{"formula": "AlBaGaTe4", "sg": "P4/nbm", "xc": "PBEsol", "bulk modulus [GPa]": 25}
{"formula": "AlAs4Ga5Sb2", "sg": "Pmm2", "xc": "MACE-MPA-0 (machine-learned potential)", "bulk modulus [GPa]": 56}
{"formula": "MnSe4Zn3", "sg": "P-43m", "xc": "MACE-MPA-0 (machine-learned potential)", "bulk modulus [GPa]": 27}
{"formula": "MgTa3", "sg": "P4/mmm", "xc": "PBEsol", "bulk modulus [GPa]": 126}
{"formula": "Cd3MgS3Se", "sg": "Cm", "xc": "PBEsol", "bulk modulus [GPa]": 57}
{"formula": "BBaCu2P", "sg": "I4mm", "xc": "PBEsol", "bulk modulus [GPa]": 77}
{"formula": "Ta3V2", "sg": "I4/mmm", "xc": "PBEsol", "bulk modulus [GPa]": 202}
{"formula": "RhSrZn", "sg": "Imma", "xc": "PET-OMat-S (machine-learned potential)", "bulk modulus [GPa]": 66}